DFT results

compound; space group; system; functional; formation energy E_f [eV]
CaCTeO5; Pbca, #61; neutral tellurium-site vacancy (VTe), Te-rich; DFT-r2SCAN; 5.30
In3AlSb4; P-43m; neutral Al vacancy, Al-rich; r2SCAN+rVV10; 2.57
Y6N5; C2/m, #12; neutral yttrium-site vacancy (VY), 8j site at (0.24, 0.17, 0.25), Y-rich conditions; DFT-r2SCAN; 3.89
Ba3FeSbO7; I4mm, #107; neutral antimony-site vacancy (VSb), Sb-rich; r2SCAN+U; 7.38
K2Mn2C12O12·2H2O; P21/c, #14; neutral hydrogen-site vacancy (VH), in the hydrogen-rich limit, 4e position at fractional coordinates 0.42, 0.25, 0.52; r2SCAN+rVV10; 1.04
Y2MgGe2; P4/mbm, #127; neutral yttrium-site vacancy (VY), Y-rich; DFT-r2SCAN; 3.70
fluorite-type PtIn2; -; neutral indium-site vacancy (VIn), In-rich; DFT-r2SCAN; 1.96
VCoB3; Cmcm, #63; neutral cobalt-site vacancy (v(Co)), Co-rich; DFT-r2SCAN; 1.97
CoTi4S8; C2/m, #12; neutral sulfur-site vacancy (VS), Wyckoff position 4i (0.46, 0, 0.67), S-rich limit; DFT-r2SCAN; 2.45
perovskite copper(II) selenite; Pnma, #62; neutral oxygen-site vacancy (VO), Wyckoff 8d, x = 0.21, y = 0.07, z = 0.58, oxygen-rich growth; DFT-r2SCAN; 2.05
Zr5Te4; I4/m, #87; neutral tellurium-site vacancy (VTe), Te-rich; DFT-r2SCAN; 4.14
3R beta-CuSCN; R3m; neutral S vacancy, S-rich; DFT-r2SCAN; 1.26
CaV4O10; Pmm2; neutral Ca vacancy, Ca-rich; r2SCAN+U; 6.14
SrGa2As2; P2/m, #10; neutral arsenic-site vacancy (VAs), 2n site at (0.24, 0.5, 0.02), As-rich conditions; DFT-r2SCAN; 3.30
YSc5N6; C2/m, #12; neutral nitrogen-site vacancy (VN), Wyckoff position 4i (0.26, 0, 0.74), N-rich limit; DFT-r2SCAN; 2.92
tetraindium tritelluride; Pnnm, #58; neutral tellurium-site vacancy (VTe), 4g site at (0.36, 0.78, 0), under Te-rich conditions; r2SCAN+rVV10; 1.98
Y3RuAl3Sn2; P-62m; neutral Al vacancy, Al-rich; DFT-r2SCAN; 2.19
SrBiO3; P21/c; neutral Sr vacancy, Sr-rich; DFT-r2SCAN; 7.38
MgIr3Si7; R-3c, #167; neutral magnesium-site vacancy (VMg), Mg-rich; DFT-r2SCAN; 2.48
Ba4La2RuSbO12; C2/m; neutral Ba vacancy, site 4i at 0.37 0 0.12, Ba-rich; DFT-r2SCAN; 7.80
MgHgS2; R3m, #160; neutral mercury-site vacancy (VHg), Hg-rich; DFT-r2SCAN; 2.49
LaAsTe; Pnma, #62; neutral lanthanum-site vacancy (VLa), La-rich; r2SCAN+rVV10; 6.51
CaCo2Ge2; I4/mmm, #139; neutral germanium-site vacancy (VGe), Ge-rich; DFT-r2SCAN; 2.90
MgAg2In; Fm-3m, #225; neutral silver-site vacancy (VAg), Ag-rich; DFT-r2SCAN; 0.15